Calculated properties

Al4AsP3 in P-43m
functional: DFT-PBEsol
E_form: -0.53 eV per atom

rhombohedral ZnSnPAs in No. 160
functional: DFT-PBEsol
remark: doubtful: it includes the strain energy of another functional's geometry
E_form: -0.09 eV per atom

Ca2CuO3 in Immm
functional: r2SCAN+D3(BJ)
remark: doubtful: it includes the strain energy of another functional's geometry
E_form: -2.48 eV per atom

orthorhombic CsKAgBiI₅Br in No. 44
functional: PET-OMAD-S (machine-learned potential)
E_form: -0.99 eV per atom

Li2Zn2PAs in R3m
functional: DFT-PBE
E_form: -0.54 eV per atom

LaCu2Ni3 in P6/mmm
functional: DFT-PBEsol
E_form: -0.24 eV per atom
measured: formation enthalpy -128.3 kJ/mol, or -0.2216 eV/atom (298 K)

cubic intermetallic Al₃Co in No. 221
functional: DFT-PBEsol
E_form: -0.21 eV per atom
measured: Al3Co (phase not stated): formation enthalpy -36.4 kcal/mol (298 K)

rhombohedral MoSeTe in No. 160, nanosheet, layer number N = 1
functional: PBE+D3(BJ)
E_form: -0.33 eV per atom

tetragonal MgZnHg₂Te₄ (magnesium zinc mercury telluride) in No. 82
functional: SevenNet-l3i5 (machine-learned potential)
E_form: -0.42 eV per atom

orthorhombic intermetallic NiAl₂ in No. 71
functional: DFT (LDA)
E_form: -0.41 eV per atom

orthorhombic TaMoS₄ (tantalum molybdenum sulfide) in No. 59, nanosheet, layer number N = 1
functional: DFT (LDA)
E_form: -1.19 eV per atom

orthorhombic SiGeO₄ in No. 20
functional: DFT-r2SCAN
E_form: -2.37 eV per atom

Na3LiS4 in P-6m2
functional: DFT-PBEsol
E_form: -0.87 eV per atom

monoclinic MnSbSe₂I in No. 12
functional: DFT-PBE
remark: doubtful: it includes the strain energy of another functional's geometry
E_form: -0.36 eV per atom

hexagonal intermetallic LaPtGa in No. 189
functional: PET-MAD-S 1.6 (machine-learned potential)
E_form: -1.09 eV per atom

hexagonal intermetallic Cu₆PtNi in No. 187
functional: DFT-PBEsol
E_form: -0.03 eV per atom